Calculated properties

## reaction of [Au(H2O)4]³⁺ with C3H3N2⁻ in water to give [Au(C3H4N2)(OH)(H2O)2]²⁺ and H2O, ligand, in any protonation state: pyrazole
ωB97M-V/SMD//B3LYP-D4 with 12 explicit outer waters results
remark: this method missed its lab check; the method's mean absolute error on like measurements is 1.8 log units
log10 of the association constant at 25 °C: 27.2
standard reaction Gibbs energy at 25 °C: -155.5 kJ/mol

## gas-phase ligand exchange Ru(C2H5)Cp(CO)2 + SiH3N(CH3)2 → Ru(N(CH3)2)Cp(CO)2 + SiH3CH2CH3
transition-state theory with Eckart tunneling on r2SCAN-D4//ωB97X-D3(BJ) results
remark: not checked against measurements; part of the path wasn't followed, so the barrier may be higher
log10 k_HPL at 100 °C (k in cm³/molecule/s): -49.3
log10 k_HPL at 200 °C (k in cm³/molecule/s): -42.4
log10 k_HPL at 300 °C (k in cm³/molecule/s): -37.9
log10 k_HPL at 400 °C (k in cm³/molecule/s): -34.7

## methylated amorphous SiO2 as a model for SiOCH, with 2.8 Si–CH3 nm⁻² and 1.4 OH nm⁻², MoOCl4 adsorbed, surface cell area 1.45 nm²
HSE06-D3(BJ)//r2SCAN+rVV10 results
remark: not checked against measurements; one patch of a glass that a learned potential made; the slab may have a lower form
molecular adsorption energy, E(surface + molecule) − E(surface) − E(molecule): -0.90 eV

## diamond-cubic Ge [Fd-3m, no. 227], interstitial Ge (Ge_i), spin state with total moment 0 μB for defect charge +2 and 1 μB for defect charge +1
r2SCAN results
remark: one charge is never the lowest (negative U); one charge would lose its carrier to a band; this method missed its lab check
trap level Et − Ev (+2/+1): 0.51 eV
trap depth Ec − Et (+2/+1): -0.07 eV

## tungsten at the symmetric [-111] tilt boundary Σ7 (321) of bcc molybdenum, substituted for Mo, areal solute concentration 2.69 atoms/nm²
r2SCAN + Landauer transport results
remark: this method missed its lab check on pure metals' clean boundaries; the solute hardly binds there; the solute's site lies off the boundary plane; may not be converged
impurity-induced excess boundary resistance (resistance × area): 0.023 fΩ m²
specific resistance: 0.790 fΩ m²
R̄: 48.4 %
conductance per area from the Landauer formula: 0.6134 ×10¹⁵ S/m²

## first transition state in the aqueous cleavage of the Si-N bond of Si(NH2)2F-NH2 (a cluster model of silicon nitride) by HF with H3O⁺, 3 further explicit waters, etchant at 1 mol/L, its parts already together, associative path; at this point: Si-F forms and 3 H transfers
B3LYP-D4/C-PCM results
r(Si–N_leaving): 1.679 Å
imaginary frequency magnitude: 136 cm^-1
forming Si–F bond distance: 2.433 Å
bond angle between the attacking and departing groups: 79 degrees

## bare WC(0001), ending in W, reaction Hf(NMe2)4 → C8H23HfN4* + H* (by C-H scission; Hf(NMe2)4 = tetrakis(dimethylamido)hafnium), 0.88 nm² periodic slab, gas held at 10 Pa
transition-state theory on optB88-vdW//r2SCAN+rVV10 results
remark: r2SCAN+rVV10 missed its lab check on sticking probabilities; crowded by its periodic images
base-10 logarithm of the per-site net rate in s⁻¹ at 150 °C, assuming no competing reactions: 4.1
base-10 logarithm of the per-site net rate in s⁻¹ at 250 °C, assuming no competing reactions: 4.1
base-10 logarithm of the per-site net rate in s⁻¹ at 350 °C, assuming no competing reactions: 4.0
base-10 logarithm of the per-site net rate in s⁻¹ at 450 °C, assuming no competing reactions: 4.0

## NiAl [Pm-3m, no. 221], S at an interstitial site (S_i), lowest-energy site, S referenced to gas-phase S2
PBEsol on rescaled r2SCAN geometries results
remark: not checked against measurements
heat of solution without zero-point correction: 2.96 eV
impurity solution energy after r2SCAN zero-point correction: 3.00 eV

## bare W(110), reaction Mo(NtBu)2(NMe2)2 → Mo(NtBu)(NMe2)2* + NtBu* (Mo(NtBu)2(NMe2)2 = bis(tert-butylimido)bis(dimethylamido)molybdenum) at a full inhibitor layer of ethanol (bound by EtOH → C2H5O* + ½ H2; 6.7 per nm²), less one molecule per cell,, 1.48 nm² cell, gas at 10 Pa
transition-state theory on optB88-vdW//r2SCAN+rVV10 results
remark: not checked against measurements; from a constrained structure, not a true saddle; its electronic state is in doubt; the final products' energy is unknown; the reference layer relaxed to a lower form; with estimated vibrations
base-10 logarithm of the per-site net rate in s⁻¹ at 150 °C, assuming no competing reactions: -65.9
base-10 logarithm of the per-site net rate in s⁻¹ at 250 °C, assuming no competing reactions: -54.6
base-10 logarithm of the per-site net rate in s⁻¹ at 350 °C, assuming no competing reactions: -46.9

## clean (110) surface of RuAl, C atom (bonded to 3 H and O) of intact adsorbed SiMe3(OMe), adsorbed at an areal density of 1.00/nm²
PBEsol ΔSCF on r2SCAN+rVV10 geometries results
remark: not checked against measurements; at best metastable, as a reacted form is lower
core-level C 1s binding-energy shift (relative to C bonded to 3 H and O in gaseous SiMe3(OMe), after adding the adsorbate-free surface's work function): -1.06 eV

## clean ruthenium (0001) surface, reaction Ru(dmbd)(CO)3 → C9H9O3Ru* + H* (by C-H scission; Ru(dmbd)(CO)3 = tricarbonyl(2,3-dimethylbutadiene)ruthenium) at a full inhibitor layer of (dimethylamino)trimethylsilane (bound by SiMe3(NMe2) → SiC5H14N* + ½ H2; 1.9 per nm²), 1.57 nm² periodic slab, gas held at 10 Pa
transition-state theory on r2SCAN+rVV10 results
remark: not checked against measurements; assumes that the H is carried off; the inhibitors move aside, over an unknown barrier; with estimated vibrations
base-10 logarithm of the per-site net rate in s⁻¹ at 150 °C, assuming no competing reactions: -10.0
base-10 logarithm of the per-site net rate in s⁻¹ at 250 °C, assuming no competing reactions: -8.6
base-10 logarithm of the per-site net rate in s⁻¹ at 350 °C, assuming no competing reactions: -7.7

## Ca3AuN [Pm-3m], r2SCAN structure
PBEsol + Boltzmann transport with a constant relaxation time results
remark: the same calculation in r2SCAN missed its lab check on Hall coefficients for a constant mean free path; the mean Hall coefficient's sign depends on the scattering that is assumed
ordinary Hall effect (OHE) coefficient at 295 K (weak field, negative for electrons): 1.88 ×10⁻¹⁰ m³/C

## interstitial B atom in the subsurface layers of the Ni/Si-terminated NiSi(111) slab, axes b < a < c, 1.3 B atoms/nm², most stable site up to 2.15 Å deep
BEEF-vdW on rescaled rev-vdW-DF2 geometries results
remark: the same calculation in rev-vdW-DF2 missed its lab check on pure metals
energy change on absorbing one boron atom from BH3 gas, leaving 3/2 H2 in the gas phase (negative if energy is released): -0.03 eV
energy with respect to surface-adsorbed B: 0.85 eV

## F⁻-induced scission of the Si-Cl bond of the halogen-etched Si model cluster Si(SiH3)3-Cl in water, associative attack at 1 molar etchant, with 2 more water molecules included explicitly
ωB97M-V/C-PCM//B3LYP-D4 results
remark: this method missed its lab check
G_rel of the reactant complex (RC) at 25 °C, with the infinitely separated reactants set to zero: 22.6 kJ/mol
Gibbs free energy of the intermediate (adduct) relative to the separated reactants at 25 °C: -50.3 kJ/mol
Gibbs free energy of the product complex relative to the separated reactants at 25 °C: -54.0 kJ/mol

## Na_Ti in a-Ti42C17N41, average over sites
PBEsol on r2SCAN geometries results
remark: not checked against measurements; a learned potential made the glass; only 1 site gave a value; sites were chosen for an easy hop of the host's atom
vacancy exchange barrier with a neighboring Ti vacancy: 1.04 eV
vacancy-hop activation energy relative to Ti self-diffusion (migration barrier difference minus binding energy): -0.56 eV

## (2×1) Si0.5Ge0.5(100) with one hydrogen atom chemisorbed on each atom of the surface dimers, etch step (*Ge)(*GeH)(*Si)SiH + HF(g) → (*Ge)(*GeH)SiHF + *SiH (HF breaking the Si-Si back bond), 1.22 nm² surface cell, reaction at Si breaking its 2.36 Å bond, initial-state bond distances 1.49 Å (H), 2.36 Å (Si), 2.40 Å (Ge) and 2.45 Å (Ge)
rev-vdW-DF2//r2SCAN+rVV10 results
remark: not checked against measurements; one random arrangement of the alloy
pre-reaction adsorption energy (negative = favorable): -0.20 eV
energy of the product state with respect to the non-interacting reactants: -0.53 eV